DFT results

r2SCAN gives Sc2WRh9 (P4/mmm) a ⟨V_Bader⟩(Sc) of 9.3 Å³, a ⟨V_Bader⟩(W) of 12.8 Å³ and a ⟨V_Bader⟩(Rh) of 15.9 Å³.